DFT (PBEsol) gives NiLaGe2 (#166) a resistivity–mean free path product in the basal plane of 19.48 10⁻¹⁶ Ω m² and a ρ_0 × λ (∥ c) of 19.20 10⁻¹⁶ Ω m². r2SCAN meta-GGA predicts that GaAgPdPt (#99) has a resistivity–mean free path product in the basal plane of 12.70 10⁻¹⁶ Ω m² and a ρ_0 × λ (∥ c) of 9.775 10⁻¹⁶ Ω m². r2SCAN meta-GGA predicts that Zr2CAs (#160) has a resistivity–mean free path product in the basal plane of 12.69 10⁻¹⁶ Ω m² and a ρ_0 × λ (∥ c) of 27.19 10⁻¹⁶ Ω m². r2SCAN meta-GGA predicts that Rh2AgSi (#123) has a resistivity–mean free path product in the basal plane of 9.367 10⁻¹⁶ Ω m² and a ρ_0 × λ (∥ c) of 16.39 10⁻¹⁶ Ω m². DFT (PBEsol) gives IrV3Zr2 (#166) a resistivity–mean free path product in the basal plane of 19.05 10⁻¹⁶ Ω m², a ρ_0 × λ (∥ c) of 16.02 10⁻¹⁶ Ω m², a Poisson's ratio (Voigt–Reuss–Hill average) of 0.338, a polycrystalline longitudinal sound velocity of 5.594 km s⁻¹, an aggregate shear-wave velocity V_S of 2.768 km s⁻¹ and a Θ_D (elastic) of 366.4 K. r2SCAN meta-GGA predicts that AuV2C (#166) has a resistivity–mean free path product in the basal plane of 9.207 10⁻¹⁶ Ω m² and a ρ_0 × λ (∥ c) of 19.59 10⁻¹⁶ Ω m². DFT (PBEsol) predicts that Y2Rh3Cu (R-3m) has a resistivity–mean free path product in the basal plane of 11.28 10⁻¹⁶ Ω m², a ρ_0 × λ (∥ c) of 12.09 10⁻¹⁶ Ω m², a Poisson's ratio (Voigt–Reuss–Hill average) of 0.343, a polycrystalline longitudinal sound velocity of 5.004 km s⁻¹, an aggregate shear-wave velocity V_S of 2.444 km s⁻¹ and a Θ_D (elastic) of 319.0 K. TM gives rock-salt ZrN (#225) (-3% biaxial strain in the (111) plane) a resistivity–mean free path product in the basal plane of 6.960 10⁻¹⁶ Ω m², a ρ_0 × λ (∥ c) of 6.988 10⁻¹⁶ Ω m², an energy difference ΔE with respect to the unstrained lattice of 30.14 meV per atom and a mean biaxial stress (tension positive) of -14.08 GPa. optB86b-vdW predicts that Pt (+2.25% biaxial strain in the (111) plane) has a resistivity–mean free path product in the basal plane of 4.074 10⁻¹⁶ Ω m², a ρ_0 × λ (∥ c) of 3.159 10⁻¹⁶ Ω m², an energy difference ΔE with respect to the unstrained lattice of 13.47 meV per atom and a mean biaxial stress (tension positive) of 6.240 GPa. r2SCAN+rVV10 gives NiIrMo2 (#123) a resistivity–mean free path product in the basal plane of 7.915 10⁻¹⁶ Ω m² and a ρ_0 × λ (∥ c) of 12.07 10⁻¹⁶ Ω m². r2SCAN meta-GGA predicts that WP (#187) has a resistivity–mean free path product in the basal plane of 12.35 10⁻¹⁶ Ω m², a ρ_0 × λ (∥ c) of 8.177 10⁻¹⁶ Ω m² and a structural energy difference relative to the Pnma form of -31.53 meV per atom. r2SCAN meta-GGA predicts that NaCl-type LaO (-1.5% biaxial strain in the (001) plane) has a resistivity–mean free path product in the basal plane of 8.544 10⁻¹⁶ Ω m², a ρ_0 × λ (∥ c) of 8.804 10⁻¹⁶ Ω m², an energy difference ΔE with respect to the unstrained lattice of 7.433 meV per atom and a mean biaxial stress (tension positive) of -4.862 GPa.